Simulation summary

low-density a-InGaZnO4 (ρ = 4.75 g/cm³), O atom (bonded to 1 In, 1 Ga and 1 Zn; 2.32 Å from the defect) at interstitial H (charge -1; as a hydroxyl; nearest metals In at 2.5 Å, Zn at 2.5 Å, In at 2.8 Å, Ga at 2.9 Å and In at 3.0 Å); LAK on r2SCAN geometries (remark: such values missed their lab check; a learned potential made the glass; metals trap two of the electrons, and in HSE06 such forms are almost never as stable as charge +1); NQCC C_Q for ¹⁷O 4.80 MHz